First-principles data

[HSE06] monoclinic NaHg2InS4 in Cm: onset of the high-absorption region (α ≥ 10/μm) = 2.570 eV, reflectance R at λ = 589 nm = 19.79 %, RI at 589 nm = 2.554, extinction coefficient k at 589 nm = 0.324, RI at 193 nm = 2.212, extinction coefficient k at 193 nm = 0.921
[MACE-MPA-0 (machine-learned potential)] ScTiCoZn in P4mm: bulk modulus B = 99 GPa